Calculated properties

[r2SCAN molecular dynamics] GaP [F4̄3m], Ga PKA, T = 0 K, N = 144 atoms, CN = 4 (P), PKA direction [1 1 0.17], 28° off the PKA→P bond vector, impact parameter b = 0.5 Å to Ga 3.8 Å ahead (remark: not checked against measurements; the atoms were still rearranging at a trajectory's end; from the kinematics of one head-on collision with a free atom): minimum xenon ion kinetic energy to reach the recoil threshold for any stable defect = 37.7 eV, electron beam energy threshold for any lasting displacement damage = 660 keV